Relaxed structures from a DFT study of these cases, among others:
- a bilayer of α-In2Se3-type Al2Se3 (fourfold side down) on α-In2Se3-type Al2Se3 (fourfold side up) in AcBbA BaAcB stacking; sites lettered from the bottom, anions in capitals
- a bilayer of α-In2Se3-type Al2Se3 (fourfold side down) on α-In2Se3-type Al2Se3 (fourfold side up) in AcBbA CbBaC stacking; sites lettered from the bottom, anions in capitals
- a bilayer of α-In2Se3-type Al2Se3 (fourfold side down) on α-In2Se3-type Al2Se3 (fourfold side up) midway between AcBbA BaAcB and AcBbA CbBaC stacking; sites lettered from the bottom, anions in capitals
- a bilayer of α-In2Se3-type Al2Se3 (fourfold side down) on α-In2Se3-type Al2Se3 (fourfold side up) in AcBbA AcCbA stacking; sites lettered from the bottom, anions in capitals
- a bilayer of α-In2Se3-type Al2Se3 (fourfold side down) on α-In2Se3-type Al2Se3 (fourfold side up) sliding from AcBbA BaAcB to AcBbA CbBaC stacking; sites lettered from the bottom, anions in capitals
- a bilayer of α-In2Se3-type Al2Se3 (fourfold side down) on α-In2Se3-type Al2Se3 (fourfold side up) with its upper layer shifted 1/6 of the cell's long diagonal from AcBbA AcCbA stacking; sites lettered from the bottom, anions in capitals
- a bilayer of α-In2Se3-type Al2Se3 (fourfold side down) on α-In2Se3-type Al2Se3 (fourfold side up) with its upper layer shifted 5/12 of the cell's long diagonal from AcBbA AcCbA stacking; sites lettered from the bottom, anions in capitals
- a bilayer of α-In2Se3-type Al2Se3 (fourfold side down) on α-In2Se3-type Al2Se3 (fourfold side up) with its upper layer shifted 7/12 of the cell's long diagonal from AcBbA AcCbA stacking; sites lettered from the bottom, anions in capitals

They can include metastable forms, forms that only their symmetry keeps from distorting, and reference structures, such as a clean host or a free molecule. Many lattices were held, and may come from another functional.

A free-standing sheet (4 Al and 6 Se atoms), relaxed in r2SCAN+rVV10:
10
Lattice="3.2459 -1.874 0 3.2459 1.874 0 0 0 30" pbc="T T F"
Se 0 0 6.799
Al 4.328 0 8.005
Se 2.164 0 9.592
Al 2.164 0 11.892
Se 0 0 13.007
Se 0 0 16.993
Al 4.328 0 18.108
Se 4.328 0 20.408
Al 2.164 0 21.995
Se 0 0 23.201

A free-standing sheet (4 Al and 6 Se atoms), relaxed in r2SCAN+rVV10 with the layers' lateral shift held:
10
Lattice="3.2459 -1.874 0 3.2459 1.874 0 0 0 30" pbc="T T F"
Se 0.053 0 6.954
Al 4.385 0 8.16
Se 2.184 0 9.748
Al 2.101 0 12.048
Se 6.425 0 13.163
Se 1.149 0 16.837
Al 5.472 0 17.952
Se 5.39 0 20.252
Al 3.189 0 21.84
Se 1.029 0 23.046

A free-standing sheet (4 Al and 6 Se atoms), relaxed in r2SCAN+rVV10:
10
Lattice="3.2459 -1.874 0 3.2459 1.874 0 0 0 30" pbc="T T F"
Se 0 0 7.107
Al 4.328 0 8.312
Se 2.164 0 9.899
Al 2.164 0 12.2
Se 0 0 13.313
Se 2.164 0 16.687
Al 0 0 17.8
Se 0 0 20.101
Al 4.328 0 21.688
Se 2.164 0 22.893

A free-standing sheet (4 Al and 6 Se atoms), relaxed in r2SCAN+rVV10 with the layers' lateral shift held:
10
Lattice="3.2459 -1.874 0 3.2459 1.874 0 0 0 30" pbc="T T F"
Se 6.472 0 7.09
Al 4.306 0 8.296
Se 2.157 0 9.882
Al 2.188 0 12.182
Se 0.025 0 13.295
Se 2.68 0 16.705
Al 0.517 0 17.818
Se 0.548 0 20.118
Al 4.89 0 21.704
Se 2.725 0 22.91

A free-standing sheet (4 Al and 6 Se atoms), relaxed in r2SCAN+rVV10 with the layers' lateral shift held:
10
Lattice="3.2459 -1.874 0 3.2459 1.874 0 0 0 30" pbc="T T F"
Se 6.489 0 7.04
Al 4.325 0 8.246
Se 2.162 0 9.833
Al 2.168 0 12.134
Se 0.003 0 13.249
Se 3.243 0 16.751
Al 1.078 0 17.866
Se 1.084 0 20.167
Al 5.413 0 21.754
Se 3.249 0 22.96

A free-standing sheet (4 Al and 6 Se atoms), relaxed in r2SCAN+rVV10 with the layers' lateral shift held:
10
Lattice="3.2459 -1.874 0 3.2459 1.874 0 0 0 30" pbc="T T F"
Se 0.017 0 7.053
Al 4.346 0 8.259
Se 2.169 0 9.846
Al 2.145 0 12.147
Se 6.471 0 13.263
Se 3.807 0 16.737
Al 1.642 0 17.853
Se 1.618 0 20.154
Al 5.933 0 21.741
Se 3.77 0 22.947

A free-standing sheet (4 Al and 6 Se atoms), relaxed in r2SCAN+rVV10:
10
Lattice="3.2459 -1.874 0 3.2459 1.874 0 0 0 30" pbc="T T F"
Se 0 0 7.112
Al 4.328 0 8.318
Se 2.164 0 9.905
Al 2.164 0 12.206
Se 0 0 13.32
Se 4.328 0 16.68
Al 2.164 0 17.794
Se 2.164 0 20.095
Al 0 0 21.682
Se 4.328 0 22.888

A free-standing sheet (4 Al and 6 Se atoms), relaxed in r2SCAN+rVV10 with the layers' lateral shift held:
10
Lattice="3.2459 -1.874 0 3.2459 1.874 0 0 0 30" pbc="T T F"
Se 6.445 0 6.955
Al 4.278 0 8.16
Se 2.149 0 9.748
Al 2.217 0 12.048
Se 0.058 0 13.162
Se 5.352 0 16.838
Al 3.192 0 17.952
Se 3.261 0 20.252
Al 1.132 0 21.84
Se 5.457 0 23.045

A free-standing sheet (4 Al and 6 Se atoms), relaxed in rev-vdW-DF2:
10
Lattice="3.2604 -1.8824 0 3.2604 1.8824 0 0 0 30" pbc="T T F"
Se 0 0 6.777
Al 4.347 0 8.004
Se 2.174 0 9.588
Al 2.174 0 11.912
Se 0 0 13.052
Se 0 0 16.948
Al 4.347 0 18.088
Se 4.347 0 20.412
Al 2.174 0 21.996
Se 0 0 23.223

A free-standing sheet (4 Al and 6 Se atoms), relaxed in rev-vdW-DF2 with the layers' lateral shift held:
10
Lattice="3.2604 -1.8824 0 3.2604 1.8824 0 0 0 30" pbc="T T F"
Se 0.066 0 6.934
Al 4.418 0 8.161
Se 2.202 0 9.747
Al 2.094 0 12.068
Se 6.436 0 13.208
Se 1.171 0 16.792
Al 5.514 0 17.932
Se 5.406 0 20.253
Al 3.19 0 21.839
Se 1.021 0 23.066

A free-standing sheet (4 Al and 6 Se atoms), relaxed in rev-vdW-DF2:
10
Lattice="3.2604 -1.8824 0 3.2604 1.8824 0 0 0 30" pbc="T T F"
Se 0 0 7.069
Al 4.347 0 8.296
Se 2.174 0 9.88
Al 2.174 0 12.203
Se 0 0 13.342
Se 2.174 0 16.658
Al 0 0 17.797
Se 0 0 20.12
Al 4.347 0 21.704
Se 2.174 0 22.931

A free-standing sheet (4 Al and 6 Se atoms), relaxed in rev-vdW-DF2 with the layers' lateral shift held:
10
Lattice="3.2604 -1.8824 0 3.2604 1.8824 0 0 0 30" pbc="T T F"
Se 6.502 0 7.042
Al 4.328 0 8.269
Se 2.165 0 9.853
Al 2.196 0 12.177
Se 0.024 0 13.316
Se 2.693 0 16.684
Al 0.521 0 17.823
Se 0.552 0 20.147
Al 4.91 0 21.731
Se 2.735 0 22.958

A free-standing sheet (4 Al and 6 Se atoms), relaxed in rev-vdW-DF2 with the layers' lateral shift held:
10
Lattice="3.2604 -1.8824 0 3.2604 1.8824 0 0 0 30" pbc="T T F"
Se 6.519 0 7.027
Al 4.346 0 8.255
Se 2.172 0 9.838
Al 2.177 0 12.162
Se 0.002 0 13.302
Se 3.259 0 16.698
Al 1.084 0 17.838
Se 1.088 0 20.162
Al 5.436 0 21.745
Se 3.262 0 22.973

A free-standing sheet (4 Al and 6 Se atoms), relaxed in rev-vdW-DF2 with the layers' lateral shift held:
10
Lattice="3.2604 -1.8824 0 3.2604 1.8824 0 0 0 30" pbc="T T F"
Se 0.022 0 7.06
Al 4.37 0 8.288
Se 2.182 0 9.872
Al 2.148 0 12.195
Se 6.493 0 13.335
Se 3.832 0 16.665
Al 1.656 0 17.805
Se 1.621 0 20.128
Al 5.954 0 21.712
Se 3.782 0 22.94

A free-standing sheet (4 Al and 6 Se atoms), relaxed in rev-vdW-DF2:
10
Lattice="3.2604 -1.8824 0 3.2604 1.8824 0 0 0 30" pbc="T T F"
Se 0 0 7.095
Al 4.347 0 8.322
Se 2.174 0 9.906
Al 2.174 0 12.229
Se 0 0 13.369
Se 4.347 0 16.631
Al 2.174 0 17.771
Se 2.174 0 20.094
Al 0 0 21.678
Se 4.347 0 22.905

A free-standing sheet (4 Al and 6 Se atoms), relaxed in rev-vdW-DF2 with the layers' lateral shift held:
10
Lattice="3.2604 -1.8824 0 3.2604 1.8824 0 0 0 30" pbc="T T F"
Se 6.466 0 6.933
Al 4.289 0 8.16
Se 2.152 0 9.745
Al 2.238 0 12.067
Se 0.07 0 13.207
Se 5.364 0 16.793
Al 3.196 0 17.933
Se 3.282 0 20.255
Al 1.145 0 21.84
Se 5.489 0 23.067

A free-standing sheet (4 Al and 6 Se atoms), relaxed in optB86b-vdW:
10
Lattice="3.2573 -1.8806 0 3.2573 1.8806 0 0 0 30" pbc="T T F"
Se 0 0 6.777
Al 4.343 0 8.006
Se 2.172 0 9.589
Al 2.172 0 11.912
Se 0 0 13.054
Se 0 0 16.946
Al 4.343 0 18.088
Se 4.343 0 20.411
Al 2.172 0 21.994
Se 0 0 23.223

A free-standing sheet (4 Al and 6 Se atoms), relaxed in optB86b-vdW with the layers' lateral shift held:
10
Lattice="3.2573 -1.8806 0 3.2573 1.8806 0 0 0 30" pbc="T T F"
Se 0.067 0 6.933
Al 4.415 0 8.162
Se 2.201 0 9.746
Al 2.09 0 12.067
Se 6.428 0 13.209
Se 1.172 0 16.791
Al 5.51 0 17.933
Se 5.399 0 20.254
Al 3.185 0 21.838
Se 1.019 0 23.067

A free-standing sheet (4 Al and 6 Se atoms), relaxed in optB86b-vdW:
10
Lattice="3.2573 -1.8806 0 3.2573 1.8806 0 0 0 30" pbc="T T F"
Se 0 0 7.065
Al 4.343 0 8.294
Se 2.172 0 9.877
Al 2.172 0 12.2
Se 0 0 13.341
Se 2.172 0 16.659
Al 0 0 17.8
Se 0 0 20.123
Al 4.343 0 21.706
Se 2.172 0 22.935

A free-standing sheet (4 Al and 6 Se atoms), relaxed in optB86b-vdW with the layers' lateral shift held:
10
Lattice="3.2573 -1.8806 0 3.2573 1.8806 0 0 0 30" pbc="T T F"
Se 6.496 0 7.039
Al 4.324 0 8.268
Se 2.163 0 9.851
Al 2.194 0 12.174
Se 0.024 0 13.315
Se 2.691 0 16.685
Al 0.52 0 17.826
Se 0.552 0 20.149
Al 4.905 0 21.732
Se 2.733 0 22.961

A free-standing sheet (4 Al and 6 Se atoms), relaxed in optB86b-vdW with the layers' lateral shift held:
10
Lattice="3.2573 -1.8806 0 3.2573 1.8806 0 0 0 30" pbc="T T F"
Se 6.513 0 7.024
Al 4.341 0 8.253
Se 2.17 0 9.836
Al 2.175 0 12.159
Se 0.002 0 13.301
Se 3.256 0 16.699
Al 1.083 0 17.841
Se 1.087 0 20.164
Al 5.43 0 21.747
Se 3.259 0 22.976

A free-standing sheet (4 Al and 6 Se atoms), relaxed in optB86b-vdW with the layers' lateral shift held:
10
Lattice="3.2573 -1.8806 0 3.2573 1.8806 0 0 0 30" pbc="T T F"
Se 0.021 0 7.055
Al 4.366 0 8.284
Se 2.18 0 9.867
Al 2.146 0 12.19
Se 6.487 0 13.332
Se 3.828 0 16.668
Al 1.654 0 17.81
Se 1.62 0 20.133
Al 5.949 0 21.716
Se 3.779 0 22.945

A free-standing sheet (4 Al and 6 Se atoms), relaxed in optB86b-vdW:
10
Lattice="3.2573 -1.8806 0 3.2573 1.8806 0 0 0 30" pbc="T T F"
Se 0 0 7.09
Al 4.343 0 8.319
Se 2.172 0 9.901
Al 2.172 0 12.225
Se 0 0 13.366
Se 4.343 0 16.634
Al 2.172 0 17.775
Se 2.172 0 20.099
Al 0 0 21.681
Se 4.343 0 22.91

A free-standing sheet (4 Al and 6 Se atoms), relaxed in optB86b-vdW with the layers' lateral shift held:
10
Lattice="3.2573 -1.8806 0 3.2573 1.8806 0 0 0 30" pbc="T T F"
Se 6.459 0 6.931
Al 4.284 0 8.16
Se 2.148 0 9.744
Al 2.237 0 12.066
Se 0.071 0 13.208
Se 5.358 0 16.792
Al 3.191 0 17.934
Se 3.28 0 20.256
Al 1.144 0 21.84
Se 5.484 0 23.069

A free-standing sheet (4 Al and 6 Se atoms), relaxed in LDA:
10
Lattice="3.2142 -1.8557 0 3.2142 1.8557 0 0 0 30" pbc="T T F"
Se 0 0 6.853
Al 4.286 0 8.071
Se 2.143 0 9.625
Al 2.143 0 11.927
Se 0 0 13.061
Se 0 0 16.939
Al 4.286 0 18.073
Se 4.286 0 20.375
Al 2.143 0 21.929
Se 0 0 23.147

A free-standing sheet (4 Al and 6 Se atoms), relaxed in LDA with the layers' lateral shift held:
10
Lattice="3.2142 -1.8557 0 3.2142 1.8557 0 0 0 30" pbc="T T F"
Se 0.044 0 7.012
Al 4.333 0 8.23
Se 2.164 0 9.784
Al 2.088 0 12.085
Se 6.371 0 13.219
Se 1.129 0 16.781
Al 5.412 0 17.915
Se 5.336 0 20.216
Al 3.167 0 21.77
Se 1.027 0 22.988

A free-standing sheet (4 Al and 6 Se atoms), relaxed in LDA:
10
Lattice="3.2142 -1.8557 0 3.2142 1.8557 0 0 0 30" pbc="T T F"
Se 0 0 7.18
Al 4.286 0 8.397
Se 2.143 0 9.952
Al 2.143 0 12.254
Se 0 0 13.387
Se 2.143 0 16.613
Al 0 0 17.746
Se 0 0 20.048
Al 4.286 0 21.603
Se 2.143 0 22.82

A free-standing sheet (4 Al and 6 Se atoms), relaxed in LDA with the layers' lateral shift held:
10
Lattice="3.2142 -1.8557 0 3.2142 1.8557 0 0 0 30" pbc="T T F"
Se 6.411 0 7.151
Al 4.267 0 8.369
Se 2.133 0 9.923
Al 2.165 0 12.225
Se 0.023 0 13.358
Se 2.655 0 16.642
Al 0.513 0 17.775
Se 0.545 0 20.077
Al 4.84 0 21.631
Se 2.696 0 22.849

A free-standing sheet (4 Al and 6 Se atoms), relaxed in LDA with the layers' lateral shift held:
10
Lattice="3.2142 -1.8557 0 3.2142 1.8557 0 0 0 30" pbc="T T F"
Se 6.426 0 7.13
Al 4.283 0 8.348
Se 2.141 0 9.901
Al 2.147 0 12.203
Se 0.003 0 13.337
Se 3.211 0 16.663
Al 1.067 0 17.797
Se 1.074 0 20.099
Al 5.36 0 21.652
Se 3.217 0 22.87

A free-standing sheet (4 Al and 6 Se atoms), relaxed in LDA with the layers' lateral shift held:
10
Lattice="3.2142 -1.8557 0 3.2142 1.8557 0 0 0 30" pbc="T T F"
Se 0.017 0 7.165
Al 4.303 0 8.383
Se 2.151 0 9.937
Al 2.123 0 12.238
Se 6.406 0 13.372
Se 3.773 0 16.628
Al 1.627 0 17.762
Se 1.599 0 20.063
Al 5.875 0 21.617
Se 3.733 0 22.835

A free-standing sheet (4 Al and 6 Se atoms), relaxed in LDA:
10
Lattice="3.2142 -1.8557 0 3.2142 1.8557 0 0 0 30" pbc="T T F"
Se 0 0 7.205
Al 4.286 0 8.423
Se 2.143 0 9.976
Al 2.143 0 12.279
Se 0 0 13.413
Se 4.286 0 16.587
Al 2.143 0 17.721
Se 2.143 0 20.024
Al 0 0 21.577
Se 4.286 0 22.795

A free-standing sheet (4 Al and 6 Se atoms), relaxed in LDA with the layers' lateral shift held:
10
Lattice="3.2142 -1.8557 0 3.2142 1.8557 0 0 0 30" pbc="T T F"
Se 6.392 0 7.008
Al 4.248 0 8.225
Se 2.126 0 9.779
Al 2.187 0 12.081
Se 0.047 0 13.214
Se 5.31 0 16.786
Al 3.17 0 17.919
Se 3.231 0 20.221
Al 1.109 0 21.775
Se 5.393 0 22.992

A free-standing sheet (4 Al and 6 Se atoms), relaxed in r2SCAN+rVV10 with the layers' lateral shift held:
10
Lattice="3.2459 -1.874 0 3.2459 1.874 0 0 0 30" pbc="T T F"
Se 3.242 1.83 7.026
Al 4.323 -0.047 8.231
Se 2.161 -0.017 9.819
Al 2.17 0.052 12.119
Se 3.251 -1.818 13.232
Se 3.241 0.412 16.768
Al 1.076 0.417 17.881
Se 1.084 0.486 20.181
Al 5.414 0.515 21.769
Se 3.25 0.513 22.974
